Calculated properties

r2SCAN+rVV10 with HSE06 band edges gives Re(0001) on Y2SiO5(−111) (X2 oxyorthosilicate structure) an electron barrier of 3.00 eV.